DFT results

When S_Ti in C49-TiSi$_2$(021) (Si termination, site depth 1.0 Å) (a < c < b setting, S displaced off-site) is calculated with RPBE on rescaled rev-vdW-DF2 geometries (remark: the same calculation in rev-vdW-DF2 missed its lab check on pure metals; the real surface would probably be partly covered by its own adatoms; metastable, as the impurity lies lower away from the site; reference state: metastable, as a structure with a displaced host atom lies lower), the E$_{seg}$ (vs. equivalent site 4.5 Å deep, negative when this site is preferred) is -2.04 eV.
When antimony on a gallium site at an I2-type (0001) stacking fault in GaN (P6$_3$mc, hexagonal) (q = 0) is calculated with HSE06 on r2SCAN geometries (remark: not checked against measurements; a lower structure may be missing), the segregation energy at the site closest to the fault plane (negative = bound) is -0.141 eV and the fault segregation energy on the r2SCAN ground-state site near the fault, not the most stable site in this method, negative means binding is -0.095 eV.
We ran r2SCAN+rVV10 on rescaled rev-vdW-DF2 geometries on Al-terminated NiAl(100) with one Al atom in the surface plane replaced by Hf (remark: the same calculation in rev-vdW-DF2 missed its lab check on pure metals) and found that its E$_{seg}$ (vs. equivalent site 5.7 Å deep, negative when this site is preferred) is -0.83 eV.
We ran PBEsol on r2SCAN geometries on aluminum on a titanium site at an I2-type (0001) stacking fault in Ti (P6$_3$/mmc, hexagonal) (remark: not checked against measurements) and found that its segregation energy at the site closest to the fault plane (negative = bound) is -0.205 eV.